TM gives the (110) surface of NiAgAl2 in P4/mmm (12.3 Å film) (remark: doubtful: it includes the strain energy of another functional's geometry) a surface energy of 1.60 J/m². hybrid DFT (HSE06) predicts that a neutral Ag-on-Au antisite defect (AgAu) in Mg<sub>3</sub>AuAg<sub>2</sub> in P-3m1 (vs. pure elements, 36 atoms/cell) (remark: doubtful: it includes the strain energy of another functional's geometry) has a formation energy of 0.83 eV.